{"formula": "W_Ru at the Σ5(310)[001] STGB in RuAl (CsCl structure)", "case": "3.55 at/nm² of solute", "xc": "DFT-r2SCAN", "d_min(W-Ru) [Å]": 2.52, "d_min(W-Al) [Å]": 2.63, "closest W-W approach [Å]": 2.98, "grain boundary expansion relative to the clean boundary, measured along the boundary normal [Å]": 0.16}
{"formula": "W-doped (10-13)[1-210] symmetric tilt grain boundary in hcp Ru", "case": "dopant on Ru site, 2.25 dopant atoms/nm²", "xc": "DFT-r2SCAN", "d_min(W-Ru) [Å]": 2.70, "W solute Bader net charge [e]": 0.89, "grain boundary expansion relative to the clean boundary, measured along the boundary normal [Å]": 0.02}